First-principles data

monoclinic Ga₃Al₂P₂As₃ (C2) by PET-OMat-S+D3(BJ) (machine-learned potential) -> K0 75 GPa